1. Cd2TaNbO7 (No. 8): GGA-PBEsol (remark: doubtful) m_h* (harmonic average over directions) 1.656 m₀
2. In7GaSe5S3 (No. 6), atomically thin sheet, thickness 1 layer: rVV10 m_h* (harmonic average over directions) 3.849 m₀
3. CuAgAu2In2Al2Te8 (No. 5): r²SCAN+D3(BJ) m_h* (harmonic average over directions) 0.145 m₀, formation energy referenced to the I-4 phases of CuAuInAlTe4 and AgAuInAlTe4 2.551 meV atom⁻¹
4. InSc3O6 (No. 8): r²SCAN m_h* (harmonic average over directions) 2.706 m₀
5. B5P2AsBi2 (No. 1): HSE03 m_h* (harmonic average over directions) 0.350 m₀, VRH shear modulus G 116.5 GPa, VRH-averaged elastic modulus E 268.2 GPa, frequency of the highest optical mode at Γ in the computed cell 758.9 cm-1, isotropic Poisson ratio (VRH) 0.151, v_L (polycrystal) 6.467 km/s
6. CsPdBr3 (No. 15): DFT-LDA (remark: doubtful) m_h* (harmonic average over directions) 3.354 m₀
7. Mg2Ge2PSb3 (No. 5): PBEsol+D3 m_h* (harmonic average over directions) 0.108 m₀
8. MgSn5Te6 (No. 12): r²SCAN m_h* (harmonic average over directions) 0.101 m₀
9. Sn3SiO8 (No. 71): HSE m_h* (harmonic average over directions) 1.392 m₀
10. Sr2Sc4S5O3 (No. 38): GGA-PBEsol m_h* (harmonic average over directions) 0.655 m₀
11. Ag2Ga2GeO6 (No. 12): revTPSS m_h* (harmonic average over directions) 1.830 m₀
12. InCuHfS3 (No. 11): r²SCAN m_h* (harmonic average over directions) 1.795 m₀
13. SrCuO4 (No. 2): r²SCAN (remark: doubtful) m_h* (harmonic average over directions) 3.502 m₀
14. CdMg3S3Se (Amm2): optB88-vdW m_h* (harmonic average over directions) 0.505 m₀
15. Cd2SnBr6 (C2/m): HISS+SOC (remark: doubtful) m_h* (harmonic average over directions) 1.369 m₀
16. orthorhombic CsPbCl3 (Pnma): r²SCAN m_h* (harmonic average over directions) 1.822 m₀
17. Ca4H6BrCl (C2/m): DFT-LDA m_h* (harmonic average over directions) 0.201 m₀
18. SrLiAgO2 (No. 115): r²SCAN m_h* (harmonic average over directions) 0.899 m₀
19. Pb3SSeTe (No. 12): DFT-LDA m_h* (harmonic average over directions) 0.131 m₀
20. Cd3Zn2SeTe2S2 (No. 6): GGA-PBEsol m_h* (harmonic average over directions) 0.195 m₀, formation energy referenced to the R3m phases of Cd3Zn2SeTe4 and Cd3Zn2SeS4 28.66 meV atom⁻¹
21. KHBr2 (I4/mcm): TASK (remark: doubtful) m_h* (harmonic average over directions) 1.308 m₀
22. 4H-AgI (P63mc), sheet, 4 layers: r²SCAN+D3(BJ) m_h* (harmonic average over directions) 0.549 m₀
23. In2Ga2Se3Te (No. 6): AK13 m_h* (harmonic average over directions) 0.477 m₀
24. Mg2CdZnS4 (Cm): EV93 m_h* (harmonic average over directions) 0.688 m₀